Computed values

We ran PBE on RuIr (P-6m2) (+0.5% biaxial strain in the (10-10) plane) and found that its volume per atom is 14.2 Å³ per atom.
We ran PBE on In3N2P (Cm) and found that its volume per atom is 19.1 Å³ per atom.